## WCrSi2C4 [P3m1], same cell size and shape as WMoSi2C4
DFT (r2SCAN) results
mean distance to the nearest neighbour: 1.935 Å
mean distance from the Cr site to its 4 nearest neighbours: 1.988 Å